r2SCAN gives WSi2 (space group I4/mmm) (C11b structure, in shear on (013) along [100], other stresses relaxed) a distance between the W-Si neighbours that the load stretches most (at 0% shear strain) of 2.610 Å, a distance between the W-Si neighbours that the load stretches most (at 1.4% shear strain) of 2.627 Å, a distance between the W-Si neighbours that the load stretches most (at 3.5% shear strain) of 2.654 Å, a distance between the W-Si neighbours that the load stretches most (at 7% shear strain) of 2.705 Å, a distance between the W-Si neighbours that the load stretches most (at 10.5% shear strain) of 2.764 Å and a distance between the W-Si neighbours that the load stretches most (at 14% shear strain) of 2.835 Å.